Calculated properties

Q: What does HISS + transition-state theory with r2SCAN prefactors give for O-site vacancy in amorphous quaternary Al–Sn–Zn–O, Al:Sn:Zn = 1:2:4 (mean of the values at the individual sites) (remark: a learned potential made the glass; not checked against measurements; in r2SCAN it would probably ionise first at most sites; a larger cell would probably lower r2SCAN's barrier at some sites)?
A: The log10(k/s⁻¹) for the lowest-barrier vacancy jump at 100 °C, q = 0 is -10.6, the log10(k/s⁻¹) for the lowest-barrier vacancy jump at 250 °C, q = 0 is -3.7 and the log10(k/s⁻¹) for the lowest-barrier vacancy jump at 400 °C, q = 0 is 0.2.